Computed values

Formula	Space group	System	Method	Remark	Result
K4Ge4As2SbP	Cm	-	PET-OMat-S (machine-learned potential)	-	bulk modulus K 28 GPa
MgMn7S4Se4	P3m1	-	PET-OMat-S (machine-learned potential)	not the ground state	bulk modulus K 51 GPa
SbAlCl6	C2/m	biaxially strained by +0.5% in the (010) plane	r2SCAN+D3(BJ)	-	volume per atom 29.4 Å3/atom
La3Ga	P4/mmm	-	DFT (PBEsol)	-	density of electronic states g(E) within roughly 0.2 eV on either side of the Fermi level 1.276 states/eV per atom; mean magnitude of the group velocity on the Fermi surface 3.384 10⁵ m/s; Voigt–Reuss–Hill shear modulus 16.70 GPa; E_VRH 43.14 GPa; second-order elastic constant C11 57.66 GPa; second-order elastic constant C12 18.96 GPa